TM run on Cu2In2SeS3 [#5] (remark: doubtful: it includes the strain energy of another functional's geometry) finished: heat of formation = -0.4 eV/atom
r²SCAN+rVV10 run on CdGeBr4 [#12], sheet, 1L finished: heat of formation = -0.9 eV/atom
DFT (PBEsol) run on CaIrAl6 [#123] finished: heat of formation = -0.4 eV/atom
DFT (PBEsol) run on Li9Mg2CoO3 [#164] finished: heat of formation = -0.7 eV/atom
PET-MAD-S 1.6 (machine-learned potential) run on NbCu2 [#191] finished: heat of formation = 0.0 eV/atom
r²SCAN+D3(BJ) run on Hf2ZrTiSe8 [#12], sheet, 1L finished: heat of formation = -1.4 eV/atom
DFT (PBEsol) run on MgCd3Zn2Te3Se3 [#8] finished: heat of formation = -0.5 eV/atom
r²SCAN+SOC run on Sr3Mg2 [#123] finished: heat of formation = 0.0 eV/atom
AM05 run on LaTiO3 [C2/m] (remark: doubtful: it includes the strain energy of another functional's geometry) finished: heat of formation = -3.3 eV/atom
MACE-MPA-0 (machine-learned potential) run on TiTaFeCo [F-43m] finished: heat of formation = -0.3 eV/atom
DFT (PBEsol) run on Mn2VCo6Ge3 [Immm] finished: heat of formation = -0.3 eV/atom
hybrid DFT (HSE06) run on MgIrZn [#107] (remark: doubtful: it includes the strain energy of another functional's geometry) finished: heat of formation = -0.4 eV/atom
rMS-RPBEl run on ZrW2 [#194] (remark: doubtful: it includes the strain energy of another functional's geometry) finished: heat of formation = -0.1 eV/atom
SevenNet-0 (machine-learned potential) run on SrAu2Zn2 [#139] finished: heat of formation = -0.6 eV/atom
DFT (LDA) run on In2Se [#194] (remark: doubtful: it includes the strain energy of another functional's geometry) finished: heat of formation = -0.3 eV/atom
DFT (r2SCAN) run on V3MoB4 [#6] finished: heat of formation = -0.8 eV/atom
DFT (PBEsol) run on TaPtSi [#62] finished: heat of formation = -0.8 eV/atom
DFT (PBEsol) run on Sr2P2O7 [#12] finished: heat of formation = -2.8 eV/atom
WC run on Pd8Sn3Pb [#6] (remark: doubtful: it includes the strain energy of another functional's geometry) finished: heat of formation = -0.4 eV/atom
hybrid DFT (HSE06) run on Ge2TeSe6 [#12] (remark: doubtful: it includes the strain energy of another functional's geometry) finished: heat of formation = -0.1 eV/atom
PET-OMAD-S+D3(BJ) (machine-learned potential) run on Bi2InSbSTe5 [#6] finished: heat of formation = -0.2 eV/atom
DFT (r2SCAN) run on Cs2BaCdHgS4 [Cm] finished: heat of formation = -1.3 eV/atom
DFT (PBEsol) run on Nb8Ru [#139] finished: heat of formation = -0.1 eV/atom
hybrid DFT (HSE06) run on TaAg2Pt2 [#8] finished: heat of formation = -0.3 eV/atom